DFT results

1. Al4CuNi4Pt [Amm2]: r2SCAN mean atomic volume 12 Å³/atom
2. Ag4Y4SeS3Te4 [Cm]: r2SCAN mean atomic volume 26 Å³/atom
3. Nowotny–Juza ZnLiAs: HSE06 mean atomic volume 17 Å³/atom
4. PdSiSe3 [C2/m]: r2SCAN+rVV10 mean atomic volume 24 Å³/atom